Calculated properties

formula, system, functional, remark, result
reaction of Si(NH2)3(OSi(OH)3) with H2O in water to form Si(OH)(NH2)3 and Si(OH)4, "un-ionized molecules at 1 M in pure water, without explicit solvation", r2SCAN-D4/SMD//B3LYP-D4, checked against only a few measurements, change in Gibbs energy on reaction at 25 °C 7.6 kJ mol⁻¹
the aqueous reaction H2O + Zn(OH)(SeH)(H2O)2 → Zn(OH)2(H2O)2 + SeH2, "undissociated molecules at 1 mol/L in pure water, no explicit solvent", PBE0-D3(BJ)/SMD//B3LYP-D4, checked against only a few measurements, change in Gibbs energy on reaction at 25 °C 70.3 kJ mol⁻¹
H2O2 + Si(OH)2(OSiH3)2 → H2O + Si(OH)(OOH)(OSiH3)2 (in water), "un-ionized molecules at 1 M in pure water, without explicit solvation", r2SCAN-D4/SMD//B3LYP-D4, checked against only a few measurements, change in Gibbs energy on reaction at 25 °C 23.4 kJ mol⁻¹
the aqueous reaction H2O + [SiF3(OAl(OH)3)]⁻ → SiF3(OH) + [Al(OH)4]⁻, "undissociated molecules at 1 mol/L in pure water, no explicit solvent", PBE0-D3(BJ)/SMD//B3LYP-D4, checked against only a few measurements, change in Gibbs energy on reaction at 25 °C 41.9 kJ mol⁻¹
H2O + Si(OH)3(SbH2) → Si(OH)4 + SbH3 (in water), "un-ionized molecules at 1 M in pure water, without explicit solvation", DLPNO-CCSD(T)/CBS//B3LYP-D4 plus ωB97M-V/SMD solvation, checked against only a few measurements, change in Gibbs energy on reaction at 25 °C -93.6 kJ mol⁻¹
H2O + Sn(OH)3(OSiF3) → SiF3(OH) + Sn(OH)4 (in water), "un-ionized molecules at 1 M in pure water, without explicit solvation", ωB97M-V/SMD//B3LYP-D4, checked against only a few measurements, change in Gibbs energy on reaction at 25 °C 1.3 kJ mol⁻¹; electronic energy difference ΔE_el (products minus reactants) 23.3 kJ mol⁻¹
the aqueous reaction H2O2 + SiF(OH)2(GeH3) → H2O + SiF(OH)2(OGeH3), "undissociated molecules at 1 mol/L in pure water, no explicit solvent", ωB97M-V/SMD//B3LYP-D4, checked against only a few measurements, change in Gibbs energy on reaction at 25 °C -471.4 kJ mol⁻¹; electronic energy difference ΔE_el (products minus reactants) -486.8 kJ mol⁻¹
S(O)2(OH)(OOH) + GeH2(OH)(SiH3) → H2SO4 + GeH2(OH)(OSiH3) (in water), "un-ionized molecules at 1 M in pure water, without explicit solvation", PBE0-D3(BJ)/SMD//B3LYP-D4, checked against only a few measurements, change in Gibbs energy on reaction at 25 °C -452.0 kJ mol⁻¹